Calculated properties

According to DFT (PBEsol), 4H-SiC [P63mc] (+2% uniaxial strain along [11-20]) has a lowest zone-center optical phonon frequency (negative if imaginary) of 186.2 cm^-1.
According to MACE-MPA-0 (machine-learned potential), SrPb2Zr3O9 [Amm2] has a lowest zone-center optical phonon frequency (negative if imaginary) of -53.68 cm^-1.
According to PBE+D3(BJ), Mo3SnS8 [P-6m2] has a lowest zone-center optical phonon frequency (negative if imaginary) of 19.99 cm^-1.
At the DFT (PBEsol) level, 2H-LiNbS2 [P63/mmc] (-1.2% uniaxial strain along [11-20]) shows a lowest zone-center optical phonon frequency (negative if imaginary) of 61.47 cm^-1.